Computed values

Crystal; Symmetry; System; Theory; Remark; Result
Rh8CdZn7Sb8; Fm-3m; -; r2SCAN+rVV10; -; energy of formation -0.39 eV per atom
Rb11Na6MoBi5Cl; P31m; -; r2SCAN+rVV10; -; energy of formation -0.36 eV per atom
LaB2C; Pbam; -; r2SCAN; -; volume 12.3 Å³ per atom
AlTi2TaN4; P6_3/mmc; (10-12) facet; PBEsol; -; surface energy 2.00 J/m²
BaAc2GeSe2; Pmmn; (010) facet; r2SCAN+rVV10; -; surface energy 0.61 J/m²
Cs4Rb2MgV2O8Te; P-3m1; -; r2SCAN; -; "density 3.79 g/cm³; cohesive energy 4.54 eV/atom"
NiHf6Te8; R-3; (01-12) facet, spin-unpolarized; r2SCAN; -; surface energy 0.36 J/m²
SrCa3CdO5; Cm; -; r2SCAN; -; "density 4.66 g/cm³; energy above competing phases 20 meV/atom; cohesive energy 5.10 eV/atom"
KSr2GdSn12O16; P3; -; HSE06; -; theoretical band gap 2.44 eV
CuAlMo2O8; P-1; (011) facet; r2SCAN; -; ionization potential 6.82 eV
TaNbSi; Pnma; (210) facet; r2SCAN; -; adsorption energy of whole CH4 in r2SCAN -0.17 eV
Ba2CuPaO6; Fm-3m; -; r2SCAN; -; volume 14.6 Å³ per atom
K3Sc3PoSe5; Cm; neutral Se vacancy, Se-rich; r2SCAN; -; defect formation energy 4.60 eV
HfZr3O6; Cmm2; -; r2SCAN; -; net moment 0.00 μB per atom
rhombohedral β-CuSCN; -; -; r2SCAN; -; net moment 0.00 μB per atom
NiGe(OH)6; P2_1; -; r2SCANh; the magnetic order is undecided; "largest atomic moment 1.72 μB; magnetisation 0.00 T; lead of parallel spins over the best other order 0.0 meV per magnetic atom"